Computed values

[LAK on r2SCAN geometries] glassy InGaZnO₄, H on metal at an O vacancy holding one H (charge +1) (remark: such values missed their lab check, which had only other elements; a learned potential made the glass; some sites aren't minima in HSE06; some sites include a lasting rearrangement of the glass): ²H quadrupole coupling e²qQ/h (C_Q), average magnitude over 48 sites = 0.058 MHz, smallest absolute ²H quadrupole coupling constant C_Q among 48 sites = 0.027 MHz, highest absolute value of C_Q(²H) across 48 sites = 0.080 MHz, spread (1 s.d.) in the absolute value of the nuclear quadrupole coupling constant C_Q of ²H among 48 sites = 0.014 MHz, size of the quadrupole coupling C_Q of ²H (mean over the 4 sites where it's bonded to 1 Ga) = 0.075 MHz, size of the quadrupole coupling C_Q of ²H (mean over the 8 sites where it's bonded to 1 Ga and 1 Zn) = 0.065 MHz
[rev-vdW-DF2] SiSiSi* dissociation to Si₂* + Si* at the (321) surface of molybdenum (remark: not checked against measurements; an adsorbate's atoms are at most weakly bonded to each other): energy change of the surface reaction, each species adsorbed on its own = -0.11 eV
[r2SCAN+rVV10] polar o-phase (Pca21) ZrO₂ (101) film with 8 layers of metal ions and vacuum on both sides, P ∥ c, 3 H₂O(ads) per face, 37 Å² cell (remark: not checked against measurements; includes the effect of the field from its faces' net charge; it may have no barrier to the lower form; only metastable): slab energy in excess of the bulk crystal and free H₂O at 0 K, divided by the total area of both surfaces = 0.099 J m-2, total energy referenced to the bulk monoclinic (P21/c) crystal and isolated H₂O molecules at T = 0 K = 63.5 meV per cation, energy relative to the most stable structure found for this film = 101 meV per cation
[r2SCAN+rVV10] one Rh atom on suspended graphene with a tetravacancy of one C and its three nearest neighbours, mono-H-terminated at all 6 rim atoms (remark: this method missed its lab check): ETS − E_free atom for penetration through the sheet = -2.47 eV, ΔETS for passing through the sheet (ref. bulk Rh) = 3.31 eV, ΔETS for passing through the sheet (ref. adatom on pristine sheet) = -1.08 eV
[r2SCAN+rVV10//rev-vdW-DF2] CH₃CCH adsorbed on Al-terminated γ-TiAl(110) (remark: the same calculation in rev-vdW-DF2 missed its lab check on binding energies; the slab's lower magnetic state isn't used): harmonic-oscillator adsorption free energy at 10 Pa, 200 °C = -1.34 eV, harmonic-oscillator adsorption free energy at 10 Pa, 300 °C = -1.07 eV, harmonic-oscillator adsorption free energy at 10 Pa, 400 °C = -0.80 eV
[DFT (PBEsol)] Ti_Hf substitutional defect in the TiN(001)/m-HfO₂(010)/TiN(001) heterostructure with 7.5 O/nm² in excess, z = 2.9 Å from the electrode's outer plane, interface 1, 7 O coordination, 9.4×10¹³ cm⁻² (remark: one site in one model): number of electrons the electrode gains from the defect, from Bader analysis = -0.01, Bader charge on Ti = 2.21 e
[CCSD(T)//ωB97X-D3(BJ)] gaseous Ni(NH3), name: amminenickel (remark: not checked against measurements): vertical electron detachment energy of the weakly bound anionic fragment complex = 1.40 eV
[optB88-vdW//rev-vdW-DF2] *Al(C₂H₅)₂ + *TaF₅ → *Al(C₂H₅)₂F + *TaF₄ on Al-terminated Al₃Ta(110) (remark: this method puts whole depositions too far uphill): energy change of the surface reaction, each species adsorbed on its own = -0.75 eV